DFT results

compound & case & theory & remark & result \\
\hline
bare Si(001)-2×1 & band of the scissor of SiH2 bonded to two Si (mixed with the scissor of SiH2 bonded to Si; one mode per cell) at the reacting site after the step Si2H6(g) → Si2H5* + H* (at the two atoms of one dimer (bare Si and bare Si)), 2.4 nm² surface cell & GGA-PBEsol & not checked against measurements; the product may have lower forms; rough, from few k-points & infrared intensity (per cell, summed over both in-plane directions) 83 km/mol \\
hydroxylated α-cristobalite SiO$_{2}$(101) (single silanols, 4.9 OH/nm²) & band of the Mo-C stretch of C bonded to Mo and O (the lower in wavenumber of 2 such; one mode per cell) at the reacting site after the step Mo(CO)6 → Mo(CO)5* + CO, 1.6 nm² surface cell & r2SCAN+rVV10 & not checked against measurements; the product may have lower forms & infrared intensity (per cell, field normal to the surface) 0.4 km/mol \\